[HSE06] α-quartz silicon dioxide, carbon–aluminum complex (CSi–AlSi), charge +1, spin 1, about C1 symmetry, nucleus: O with 1 Si at 1.61 Å and 1 Al at 1.69 Å, 3.37 Å from the atom with the most spin: Fermi contact hyperfine coupling a_iso of ¹⁷O = -7.13 MHz, electron–nuclear dipolar coupling constant T for ¹⁷O (A∥ = A_iso + 2T) = -7.97 MHz, ¹⁷O quadrupolar coupling constant CQ = -3.51 MHz, EFG asymmetry (Vxx − Vyy)/Vzz = 0.55, spin density integrated over the atom's Voronoi cell = 0.098 electrons, net s-electron spin within the atom's projector augmented-wave sphere = 0.003 electrons
[PBEsol on HSE06 geometries] monoclinic hafnia (No. 14), vacancy–tin complex (VO–SnHf), charge +1, spin 1/2, on the O site with 3 Hf at a mean 2.08 Å, about C1 symmetry, nucleus: O with 2 Hf at 2.01 to 2.07 Å and 1 Sn at 2.17 Å, 2.17 Å from the atom with the most spin (remark: this charge is never the stable one): Fermi contact hyperfine coupling a_iso of ¹⁷O = -47.8 MHz, electron–nuclear dipolar coupling constant T for ¹⁷O (A∥ = A_iso + 2T) = -17.2 MHz, ¹⁷O quadrupolar coupling constant CQ = -2.56 MHz, spin density integrated over the atom's Voronoi cell = 0.117 electrons
[PBEsol on HSE06 geometries] alpha-aluminum oxide, hydrogen–magnesium complex (H_i–Mg_Al), charge -1, spin 1/2, about C3 symmetry, nucleus: O with 4 Al at 1.88 to 1.99 Å and 1 H at 2.03 Å, 2.03 Å from the atom with the most spin, mean of 3 alike (remark: this charge is never the stable one): Fermi contact hyperfine coupling a_iso of ¹⁷O = -38.5 MHz, electron–nuclear dipolar coupling constant T for ¹⁷O (A∥ = A_iso + 2T) = -10.0 MHz, ¹⁷O quadrupolar coupling constant CQ = 2.10 MHz, spin density integrated over the atom's Voronoi cell = 0.058 electrons